Calculated properties

At the DFT-PBEsol level, Zn2SeS [P-4m2] shows a static dielectric constant of 9.7.